{"compound": "indium gallium zinc oxide", "space_group": "R3m", "system": "Ga-site Ir", "method": "HSE06", "remark": "a charge may not be stable", "lowest thermodynamically stable charge state [e]": -1}
{"compound": "NH/monolayer MoS2, freestanding", "system": "adsorbed without dissociation, 0.72/nm²", "method": "HSE06-D3//r2SCAN+rVV10", "remark": "not checked against measurements", "electronic adsorption energy ΔE_ads, exothermic negative [eV]": -1.78}
{"compound": "amorphous In-Zn-O with In:Zn = 1:3", "system": "O atom (bonded to 2 In and 3 Zn; 2.70 Å from the defect) at an O vacancy (charge +2; the missing O was bonded to 2 In and 2 Zn; nearest metals In at 2.2 Å, Zn at 2.5 Å, Zn at 2.5 Å, In at 2.7 Å and In at 3.2 Å)", "method": "r2SCAN", "remark": "not checked against measurements; a learned potential made the glass; without the cell's charged background, about 0.2 eV higher per unit of positive charge; with the core hole its sign may differ", "O 1s binding energy shift in the initial-state approximation, relative to the O mean in the pristine film [eV]": 0.40, "initial-state chemical shift of the O 1s XPS binding energy from the same atom's defect-free value [eV]": 0.15}
{"compound": "clean silicon (100) surface with p(2×2) ordering of buckled dimers", "system": "BCl3 adsorbed, slab cell with a surface area of 1.18 nm²", "method": "HSE06-D3(BJ)//r2SCAN+rVV10", "remark": "not checked against measurements", "energy of molecular adsorption, with negative values meaning bound [eV]": -1.16}
{"compound": "aqueous [SbCl4(H2O)]⁻ ion", "system": "distorted square-based pyramid, 2S+1 = 1", "method": "ωB97M-V/SMD//B3LYP-D4 with no outer waters", "Sb IAO atomic charge [e]": 1.24, "mean IAO ligand charge ⟨q(Cl)⟩ [e]": -0.58, "IAO-derived charge of the aquo ligand [e]": 0.08, "highest IAO charge on any H atom [e]": 0.422}
{"compound": "oxidation of the Si-Si bond in the silicon cluster model SiH2(SiH3)-SiH3 by H2SO5 in aqueous solution", "system": "concerted oxidation pathway, 3 extra explicit waters, 1 mol L⁻¹ pre-associated etchant", "method": "ωB97M-V/SMD//B3LYP-D4", "remark": "this method missed its lab check", "free energy of activation ΔG_act (25 °C, max. rise from reactants or any prior minimum) [kJ mol⁻¹]": 135.1, "log10 of the Eyring rate constant per bond (s⁻¹) at 25 °C and 1 M preassociated etchant": -10.9}
{"compound": "amorphous HfO2 with 6.7 OH per nm²", "system": "reaction HfCl4 → HfCl3* + Cl* at a full inhibitor layer of methanesulfonic acid (bound by MeSO3H + OH* → CH3SO3* + H2O; 4.2 per nm²), less one molecule per cell,, 1.19 nm² cell", "method": "rev-vdW-DF2//r2SCAN+rVV10", "remark": "not checked against measurements; one patch of a glass that a learned potential made; the reference layer relaxed to a lower form", "ETS − E(separated reactants) [eV]": -0.13, "activation energy from the adsorbed state [eV]": 0.82, "change in transition-state energy due to the inhibitor (inhibited − uninhibited, most favorable site on each) [eV]": 1.63}
{"compound": "reaction Rh(C2H4)2(Cp)* + O* → Rh(cyclo[CCHCHCHCH])(C2H4)2* + OH* on Rh(111)", "method": "optB88-vdW//rev-vdW-DF2", "remark": "this method puts whole depositions too far uphill", "ΔE of reaction with adsorbates at infinite separation [eV]": -1.38}
{"compound": "titanium", "space_group": "P63/mmc", "system": "Si substituting for Ti at an ⟨a⟩-type edge dislocation on the prismatic plane, Burgers vector b = 1/3⟨11-20⟩, dislocation line ∥ [0001], glide plane (1-100), defect spacing along the line 9.2 Å", "method": "PBEsol", "nearest-neighbor distance of Si in the bulk [Å]": 2.77, "Lowdin charge of Si, bulk [e]": -0.66}
{"compound": "Al-doped polar orthorhombic Hf0.5Zr0.5O2 (Pca2₁) with Al on 6.25% of cation sites and charge-compensating vacancies on 1.56% of O sites", "system": "epitaxially strained to the (111) plane of the polar phase at +2% biaxial strain, in its own lowest-energy orientation, single Hf15Zr15Al2O63 SQS", "method": "r2SCAN+rVV10", "remark": "not checked against measurements", "energy referenced to the polar Pca21 film [meV per formula unit]": 0.0}
{"compound": "ordered Hf0.5Zr0.5O2", "space_group": "P-1", "system": "Zr-site Ti, ordered compound, μi set to the pure elements", "method": "rev-vdW-DF2 with HSE06 band edges", "remark": "not checked against measurements", "formation energy with the Fermi level at midgap [eV]": 1.58, "stable charge state q at midgap EF [e]": 0.00}
{"compound": "gaseous 4-MeOC6H4NH2", "system": "name: 4-methoxyaniline", "method": "r2SCAN-D4//ωB97X-D3(BJ)", "remark": "not checked against measurements; the ion is at best metastable", "adiabatic electron affinity (optimised anion fragmented but still loosely held together) [eV]": -0.37, "vertical photodetachment energy of the anion (loosely associated fragments) [eV]": 2.31}
{"compound": "Pt2Al3", "space_group": "P-3m1", "system": "vacancy on the Al sublattice", "method": "PBEsol + transition-state theory with r2SCAN vibrations", "remark": "the same calculation in r2SCAN missed its lab check on diffusion in compounds", "base-10 logarithm of the point-defect diffusivity (cm²/s) at 300 °C for migration within the basal plane": -10.6}
{"compound": "a-BN with sp² hybridization", "system": "one Kr atom, most stable site in a single supercell, center 2.87 Å from the nearest unperturbed host atom, shortest guest–host distance d(Kr–N) = 3.05 Å, static", "method": "r2SCAN+rVV10", "remark": "the glass is a bond-switching model", "highest harmonic frequency of the guest (host atoms fixed) [cm-1]": 130, "2nd highest harmonic frequency of the guest (host atoms fixed) [cm-1]": 80, "harmonic vibrational frequency of the guest's 3rd highest mode with the glass atoms frozen [cm-1]": 60}
{"compound": "NH2-terminated AlN(0001) with NH3 replacing NH2 on one in four of the top Al atoms", "system": "surface N atom (bonded to 2 H and Al; accepting 3 H bonds from N, donating 2 H bonds to N; level with the surface's top heavy atom; one of 9 alike)", "method": "r2SCAN on r2SCAN+rVV10 geometries", "remark": "the slab has an unscreened polarization field", "ground-state q_Bader(N) [e]": -1.57, "q_Bader(N) with the core hole (hole charge included) [e]": -1.40, "difference between the highest and lowest initial-state N 1s shifts of like atoms [eV]": 0.24}
{"compound": "e + SnFCl2 → Cl + SnFCl+ + 2e (dissociative ionization, gas phase)", "method": "CCSD(T)//ωB97X-D3(BJ)", "remark": "not checked against measurements", "thermodynamic threshold energy at 0 K [eV]": 12.14}
{"compound": "4H-silicon carbide", "space_group": "P63mc", "system": "C-site Na, substitutional site 2b, coordination number 4 with Si ligands, mean bond length at the site 1.88 Å", "method": "HSE06", "dNN(Na–Si) at q = +3 [Å]": 2.27, "Na off-site displacement, q = +3 [Å]": 1.27, "dNN(Na–Si) at q = +2 [Å]": 2.29, "Na off-site displacement, q = +2 [Å]": 1.23, "dNN(Na–Si) at q = +1 [Å]": 2.33, "Na off-site displacement, q = +1 [Å]": 0.94}
{"compound": "Nb(CH3)2 adsorbed on the Si-terminated NbSi2(10-12) surface", "method": "optB88-vdW//rev-vdW-DF2", "remark": "the same calculation in rev-vdW-DF2 missed its lab check; a bond is so stretched that an adsorbate may be little more than its pieces", "reaction energy of formation from solid niobium, gaseous CH4 and gaseous H2 [eV]": 0.68}
{"compound": "cyclo[C(CHCH3)CHCHCHCH] ring adsorbed on Si-terminated IrSi(011) (b < a < c setting)", "method": "rev-vdW-DF2", "remark": "this method missed its lab check on binding energies", "free energy of adsorption with harmonic vibrational contributions at 200 °C and 10 Pa [eV]": -0.75, "free energy of adsorption with harmonic vibrational contributions at 300 °C and 10 Pa [eV]": -0.45, "free energy of adsorption with harmonic vibrational contributions at 400 °C and 10 Pa [eV]": -0.14}
{"compound": "CH3C(C)CH* → CH3CC* + CH* on Al-terminated Al3Ti(110)", "method": "RPBE//rev-vdW-DF2", "reaction barrier measured from the adsorbed reactant [eV]": 1.57}
{"compound": "TiO2/ZrO2 superlattice (rutile phase, (001) stacking)", "system": "(m, n) = (2, 2) cation layers, stress σ = 0, space group I-4", "method": "PBEsol", "remark": "not checked against measurements", "frequency of the lowest optical mode at Γ in the 24-atom cell without LO-TO splitting [cm-1]": 56, "frequency of the highest zone-center optical mode (24 atoms per cell, no LO/TO splitting) [cm-1]": 784}
{"compound": "amorphous indium gallium zinc oxide with an atomic ratio of In:Ga:Zn = 3:1:2", "system": "H atom (of a hydroxyl; nearest O at 0.970 and 2.47 Å; its O has Zn at 2.02 Å (which has 4 O), In at 2.13 Å (5 O), In at 2.38 Å (5 O)) at interstitial H (charge +1; as a hydroxyl; nearest metals Zn at 2.5 Å, In at 2.5 Å, Zn at 2.7 Å, In at 2.8 Å and Ga at 3.5 Å)", "method": "r2SCAN", "remark": "such values missed their lab check, which had only other elements; a learned potential made the glass; includes a lasting rearrangement of the glass", "C_Q(²H) [MHz]": 0.287, "electric field gradient asymmetry parameter": 0.05}
{"compound": "Si vacancy with added H near the interface of SiO2 on the polar faces of 4H-SiC", "system": "d = 3.2 Å into 4H-SiC, interface 1: SiO2/Si-face 4H-SiC(0001)", "method": "HISS", "remark": "one site in one model; shallow levels aren't counted; the passivant doesn't stay bonded at the defect; the defect moves or rebonds away from this site; a broken-symmetry spin state", "q(EF = E_VBM), 4H-SiC [e]": 3, "stable charge state at the CBM of 4H-SiC [e]": -3}
{"compound": "Co/Si-terminated CoSi2(110) with adsorbed cyclo-CH(CH2CH3)CH2CH2CH2CH2", "method": "RPBE//rev-vdW-DF2", "remark": "the same calculation in rev-vdW-DF2 missed its lab check", "adsorbate binding energy (negative = attractive) [eV]": 0.37, "E_form using CH4 gas and H2 gas as references [eV]": 6.04}
{"compound": "the reaction MoH2* → MoH* + H* on Si-terminated Mo3Si(110)", "method": "rev-vdW-DF2", "remark": "this method missed its lab check", "reaction barrier measured from the adsorbed reactant [eV]": 0.16}
{"compound": "fluorosilicate glass (SiOF) with 7% F (modelled as Si36F8O68)", "system": "reaction Si-O + H2 → Si-H + H-O of one molecule with one Si-O bond, at one 1.62 Å bond picked as typical, with the attacked Si bonded to 4 O, and the leaving O to 2 Si at an angle of 150° to the bond", "method": "rev-vdW-DF2 on r2SCAN+rVV10 geometries", "remark": "not checked against measurements; the glass is a bond-switching model", "E(pre-reaction complex) − E(empty glass) − E(free molecule) [eV]": -0.15}
{"compound": "rutile titanium dioxide", "system": "complex formed by an interstitial H atom and an interstitial H atom, charge +1, spin 1/2, about C1 symmetry, nucleus: O with 3 Ti at 1.89 to 2.04 Å and 1 H at 2.01 Å, 2.04 Å from the atom with the most spin", "method": "HSE06", "remark": "this charge is never the stable one", "PAW-sphere p spin population of the atom [electrons]": -0.008}
{"compound": "a stack of GeO2 on Ge(001)", "system": "interface 1", "method": "HSE06", "remark": "one small model of the interface; this method missed its lab check", "VBM difference, Ge minus amorphous GeO2 [eV]": 3.55, "conduction-band discontinuity ΔEc, amorphous GeO2 minus Ge [eV]": 0.97}
{"compound": "V_O with added S near the a-Al2O3/a-InGaZnO4 interface", "system": "a-Al2O3 side of interface 1, d = 5.1 Å", "method": "HSE06", "remark": "one site in one model; a nearby site is lower; a lower state of another sort isn't counted; a lower structure may be missing; includes a wider rearrangement of the stack; not checked against measurements", "binding energy Eb referenced to an isolated S atom, positive for a bound state, for the Fermi level at the valence band maximum of amorphous InGaZnO4 [eV]": 5.11, "S binding energy with EF at midgap of a-InGaZnO4 (free-atom reference, positive = bound) [eV]": 2.49}
{"compound": "single F_Si defect 0.4 Å beneath the Si-terminated ZrSi2(021) surface", "system": "axes c < a < b, F relaxes off the site", "method": "rev-vdW-DF2", "F height above the topmost atoms of the clean surface [Å]": 0.84, "off-center displacement of F [Å]": 2.02, "nearest F–Zr separation [Å]": 1.93, "Bader charge on F [e]": -0.69, "greatest distance moved by a host atom [Å]": 0.28}
{"compound": "W(CH2)* → W* + CH2* step on silicon-terminated tetragonal WSi2(112)", "method": "r2SCAN+rVV10//rev-vdW-DF2", "remark": "this method puts whole depositions too far uphill; the surface itself rearranges", "ΔE of reaction with adsorbates at infinite separation [eV]": 0.47}
{"compound": "gaseous NiOF⁻", "system": "triplet, anion of: fluorooxonickel", "method": "ωB97X-D3(BJ)", "r(Ni-O) [Å]": 1.639, "r(Ni-F) [Å]": 1.802, "F–Ni–O angle [degrees]": 180}